DFT results

Formula	Space group	Functional	Result	lab value
ordered Zr₀.₅Ti₀.₅O₂	I4₁/a, No. 88	DFT (r2SCAN)	density 5.23 g/cm³; energy above competing phases 13 meV/atom; cohesive energy 7.13 eV/atom	Zr0.5Ti0.5O2 (orthorhombic, Pbcn): density = 5.15 g/cm³ (theoretical density from unit cell)
LiVCo₂	Fm-3m, No. 225	DFT (PBE)	density 6.68 g/cm³; energy above competing phases 97 meV/atom; cohesive energy 4.30 eV/atom; states at Fermi level 0.26 per eV per atom	-
RbSc(SO₄)₂	P-3m1, No. 164	DFT (r2SCAN)	density 2.80 g/cm³; energy above competing phases 10 meV/atom; cohesive energy 4.99 eV/atom	-
NbPSe	Immm, No. 71	DFT (r2SCAN)	density 6.38 g/cm³; energy above competing phases 57 meV/atom; cohesive energy 4.95 eV/atom; states at Fermi level 0.35 per eV per atom	-
YAu₃	P6₃/mmc, No. 194	DFT (PBE)	density 13.82 g/cm³; cohesive energy 4.02 eV/atom; states at Fermi level 0.40 per eV per atom	-
CaLaNiO4	I4mm	DFT (r2SCAN)	density 5.82 g/cm³; energy above competing phases 36 meV/atom; cohesive energy 5.81 eV/atom; states at Fermi level 0.12 per eV per atom	-
LaI	P-6m2	r2SCAN+rVV10	density 6.57 g/cm³; cohesive energy 4.09 eV/atom; states at Fermi level 0.34 per eV per atom	-
Ca2MnSbO6	P-1	r2SCAN+U	density 5.00 g/cm³; energy above competing phases 0 meV/atom	-
NiBe5B	P4/mmm	DFT (r2SCAN)	density 3.34 g/cm³; cohesive energy 4.39 eV/atom; states at Fermi level 0.207 per eV per atom	-
LuNi₃B₂	P6/mmm, No. 191	DFT (r2SCAN)	density 9.63 g/cm³; energy above competing phases 42 meV/atom; cohesive energy 5.61 eV/atom; states at Fermi level 0.62 per eV per atom	-
ordered CsI₀.₈Br₀.₂	R-3m, No. 166	r2SCAN+rVV10	density 4.60 g/cm³; energy above competing phases 9 meV/atom; cohesive energy 2.96 eV/atom	-
RbNaMn2P2	P4/nmm	r2SCAN+rVV10	density 3.65 g/cm³; energy above competing phases 7 meV/atom; cohesive energy 3.34 eV/atom	-
Fe2MoAl	Fm-3m	DFT (r2SCAN)	density 7.51 g/cm³; energy above competing phases 96 meV/atom; cohesive energy 4.75 eV/atom; states at Fermi level 0.54 per eV per atom	-
NiRhZnGa	F-43m, No. 216	DFT (r2SCAN)	density 9.75 g/cm³; cohesive energy 4.08 eV/atom; states at Fermi level 0.51 per eV per atom	-
Lu₄N₂S₃	C2/m, No. 12	DFT (r2SCAN)	density 7.73 g/cm³; energy above competing phases 15 meV/atom; cohesive energy 6.17 eV/atom	-
CaCoH₅	Immm, No. 71	DFT (PBE)	density 2.95 g/cm³; energy above competing phases 112 meV/atom; cohesive energy 2.83 eV/atom; states at Fermi level 0.21 per eV per atom	-